Task: estimate the r2SCAN meta-GGA result for Sc3 Sn5 [Fddd, No. 70].
Answer: states at Fermi level with spin-orbit coupling 0.45 per eV per atom

Task: estimate the r2SCAN meta-GGA result for Al1 Pt2 Ti1 [Pmmn, No. 59].
Answer: states at Fermi level with spin-orbit coupling 0.57 per eV per atom and cohesive energy with spin-orbit coupling 5.67 eV/atom

Task: estimate the r2SCAN meta-GGA result for CaPt2GaAl [I-4m2].
Answer: states at Fermi level with spin-orbit coupling 0.40 per eV per atom

Task: estimate the r2SCAN meta-GGA result for Au4 Cu4 Sn1 [I4/m, No. 87].
Answer: states at Fermi level with spin-orbit coupling 0.32 per eV per atom

Task: estimate the r2SCAN+rVV10 result for Ge3 Ir1 Te4 Y8 [R-3m, No. 166].
Answer: states at Fermi level with spin-orbit coupling 0.42 per eV per atom

Task: estimate the r2SCAN meta-GGA result for Cu8SnS8 [P-4m2].
Answer: states at Fermi level with spin-orbit coupling 0.65 per eV per atom

Q: What does r2SCAN meta-GGA give for Al1 Au6 Hf1 [C2/m, No. 12]?
A: The states at Fermi level with spin-orbit coupling is 0.21 per eV per atom.

Task: estimate the r2SCAN meta-GGA result for Ce1 Ir1 Pt1 Si2 [P4/nmm, No. 129].
Answer: states at Fermi level with spin-orbit coupling 0.45 per eV per atom

Q: What does r2SCAN meta-GGA give for Hg2 Li3 O6 Pt1 [C2/m, No. 12]?
A: The states at Fermi level with spin-orbit coupling is 0.44 per eV per atom.

Task: estimate the r2SCAN+rVV10 result for Hf1 K2 Pu1 Te4 [P2/m, No. 10].
Answer: states at Fermi level with spin-orbit coupling 0.54 per eV per atom

Task: estimate the r2SCAN meta-GGA result for Pt2 Rh1 Zn1 [P4/mmm, No. 123].
Answer: states at Fermi level with spin-orbit coupling 0.63 per eV per atom and cohesive energy with spin-orbit coupling 4.55 eV/atom

Q: What does r2SCAN meta-GGA give for Pd1 Si1 U1 [Pnma, No. 62]?
A: The states at Fermi level with spin-orbit coupling is 0.90 per eV per atom.